{"compound": "ScGe2GaTe5", "space_group": "P3m1", "method": "r²SCAN+rVV10", "N(EF) [states/eV per atom]": 0.391}
{"compound": "Au", "space_group": "Fm-3m", "method": "GGA-PBE", "N(EF) [states/eV per atom]": 0.293, "⟨vF⟩ [10⁵ m/s]": 13.28, "G_Hill [GPa]": 19.10, "Young's modulus (Voigt–Reuss–Hill average) [GPa]": 54.83, "elastic stiffness c44 [GPa]": 27.45, "isotropic aggregate VS [km s⁻¹]": 1.023, "experiment": "shear modulus = 29 GPa, Young's modulus = 78 GPa (isotropic), C44 = 43.6 GPa (single crystal, 298 K), transverse speed of sound = 1200 m/s, or 1.2 km/s (293 K, hard drawn)"}
{"compound": "layered TiLiO2", "space_group": "R-3m", "system": "in the LiCrO2 lattice", "method": "GGA-PBEsol", "N(EF) [states/eV per atom]": 0.449}
{"compound": "MoNbS2Se2", "space_group": "P3m1", "method": "GFN1-xTB (tight binding)", "N(EF) [states/eV per atom]": 1.003}